Simulation summary

We ran DFT-PBEsol on a neutral vacant Hg site (Va_Hg) in rhombohedral BaHgO2 (R-3m) (28-atom cell) and found that its net spin moment of the cell is 2 μB and its largest spin moment on one atom is 0.665 μB.
When an isolated sheet of monoclinic WMoS2Se2 (Cm) (2 layers) is calculated with PBE+D3(BJ) (remark: doubtful), the ionization potential is 5.15 eV.
We ran optB88-vdW on CuAu-ordered AlInAs2 and found that its computed widest gap near the Fermi level is 0.799 eV and its computed gap between filled and empty levels is 0.799 eV.
We ran DFT-PBEsol on monoclinic Ga2In2AsSb3 (Cm) and found that its bulk modulus is 50 GPa.
When the rhombohedral GaBNP (11-20) surface (R3m) (8.0 Å film) is calculated with PBE+D4, the electron affinity is 4.31 eV.
We ran DFT (r2SCAN) on the (10-10) surface of MoAl5 (P6322) (8.5 Å film) (remark: doubtful: it includes the strain energy of another functional's geometry) and found that its surface energy is 2.11 J/m².
We ran PBE+D4 on trigonal BaCa2S3 (P-3m1) (remark: doubtful: it includes the strain energy of another functional's geometry) and found that its energy of formation is -2.21 eV per atom.
When a neutral vacant Pd site (Va_Pd) in B2 AlPd (32-atom cell, Al-rich) is calculated with DFT-PBE (remark: doubtful: it includes the strain energy of another functional's geometry), the defect formation energy is -0.05 eV.
We ran DFT-PBEsol on the wurtzite CdO (11-20) surface (P6_3mc) (5.5 Å film) and found that its ionization potential is 5.82 eV.
When a neutral C vacancy (site 2 of 5) in C5Si (P3m1) (under +0.75% of biaxial strain in the (0001) plane ({111} on the underlying cubic axes), 54-atom cell, Si-rich) is calculated with PET-OMat-S (machine-learned potential), the defect formation energy is 0.26 eV.
When monoclinic Zn2Cd3S3Se2 (Cm) is calculated with PET-OMat-S (machine-learned potential), the volume is 25.0 Å³ per atom.
When zinc-blende ZnS (F-43m) is calculated with DFT-PBEsol, the energy of formation is -0.82 eV per atom. Measurements on it find a formation enthalpy of -1.0674 eV/atom (298 K, more stable of two crystalline forms).